YTh3N4 (Pm-3m, no. 221) was studied in DFT-r2SCAN, where its ΔHf equals -1.8 eV per atom. Within DFT-PBE, NiSnAs2 (R3m) is found to have a ΔHf of 0.0 eV per atom.